Computed values

Formula, Space group, Case, Functional, Result
LaSc2Ni, #123, -, HSE06, density of states within about 0.4 eV of the Fermi energy 0.864 states/eV per atom
Sr3TaTi2O9, #164, "V_{O} (q = 0) center (next to 2 Ti), simulation box of 30 atoms", HSE06, density of states within about 0.4 eV of the Fermi energy 0.204 states/eV per atom
La3BiO, #166, "H_{O} center, site fraction 1/9", LDA, density of states within about 0.4 eV of the Fermi energy 0.975 states/eV per atom
WMo3Cu2Al10, #65, "Al_{Mo} (q = 0) center (next to 12 Al), simulation box of 32 atoms", r2SCAN, density of states within about 0.4 eV of the Fermi energy 0.252 states/eV per atom
SrRu2Ge2, #139, "Al_{Ge} center, site fraction 1/10", PBEsol, density of states within about 0.4 eV of the Fermi energy 0.542 states/eV per atom
Pd3Ni5Ge4, #6, "C_{i} (q = 0) center, simulation box of 24 atoms", r2SCAN, density of states within about 0.4 eV of the Fermi energy 0.450 states/eV per atom
cubic BaMoO3, -, "Na_{Ba} center, 25% Na-doped", HISS, density of states within about 0.4 eV of the Fermi energy 0.266 states/eV per atom
Y6In2O, #225, "O_{i} (q = 0) center, simulation box of 36 atoms", BEEF-vdW, density of states within about 0.4 eV of the Fermi energy 0.841 states/eV per atom
BaAg3In4, #123, "V_{Ag} (q = 0) center (5-fold site), simulation box of 32 atoms", r2SCAN, density of states within about 0.4 eV of the Fermi energy 0.414 states/eV per atom
V2WMoS8, P3m1, "neutral S vacancy (site 6 of 8), 36-atom cell", rVV10, density of states within about 0.4 eV of the Fermi energy 0.264 states/eV per atom; spin polarization near EF -32.88 %; total magnetization of the cell 5.255 μB; largest single-site spin moment (m_max) 0.806 μB
TaNi6Ga, P-6m2, "neutral Ni vacancy (site 2 of 2), 24-atom cell", SOGGA, density of states within about 0.4 eV of the Fermi energy 0.633 states/eV per atom
V16SiC4, #12, "v_{V} (q = 0) center (site 3 of 6), simulation box of 42 atoms", PBEsol, density of states within about 0.4 eV of the Fermi energy 0.814 states/eV per atom